Calculated properties

orthorhombic Lu(BF$_{4}$)F$_{2}$ (space group #29) | r2SCAN | E$_{form}$: -3.7 eV/atom
K2CdI2F2 (space group I4/mmm) | vdW-DF3-opt2 | E$_{form}$: -1.9 eV/atom
Ac2FePdO6 (space group C2/m) | r2SCAN | E$_{form}$: -2.5 eV/atom
tetragonal LaPtAs (space group #109) | r2SCAN | E$_{form}$: -1.4 eV/atom